## rutile SnO2 (No. 136), C at the O position, charge -1, 1 unpaired electron, no free-carrier scattering, 1e20 defects/cm³
PBEsol (partly with r2SCAN force constants) + T-matrix and Boltzmann transport results
remark: the same calculation in r2SCAN missed its lab check on dopants that give free carriers; the defect's scattering is probably a little low; leaves out scattering by the defect's spin or reorientation
mean phonon-defect scattering rate from the force-constant change alone (1.5 THz): 0.36 ns⁻¹
mean phonon-defect scattering rate from the force-constant change alone (2 THz): 1.4 ns⁻¹
mean phonon-defect scattering rate from the force-constant change alone (3 THz): 27 ns⁻¹
mean phonon-defect scattering rate from the force-constant change alone (4 THz): 27 ns⁻¹
mean phonon-defect scattering rate from the force-constant change alone (6 THz): 45 ns⁻¹
mean phonon-defect scattering rate from the force-constant change alone (8 THz): 34 ns⁻¹